HSE run on hydrogen-occupied oxygen vacancy (one H) in amorphous InGaZnO4, 4-site average, local environment 3 In + 1 Zn (remark: a learned potential made the glass; not checked against measurements; in r2SCAN it would probably ionise first at some sites) finished: Ea,min of the single hop from H on metal to hydroxyl, q = +1 = 1.26 eV, ΔE‡ of the lowest-barrier H hop among metals, defect charge +1 = 2.46 eV
transition-state theory on ωB97M-V//r²SCAN+rVV10 run on SiOCH, modeled as methylated amorphous SiO2 with 2.8 Si-CH3 and 1.4 OH per nm², reaction O-H* + SiHCl3 → O-SiHCl2* + HCl, at a gas pressure of 10 Pa, in a 1.45 nm² simulation cell (remark: not checked against measurements; one patch of a glass that a learned potential made; the slab may have a lower form) finished: Arrhenius activation energy for desorption of the gaseous product at 250 °C = 0.15 eV, log10 of the desorption rate constant of the gaseous product in s⁻¹ at 250 °C = 12.5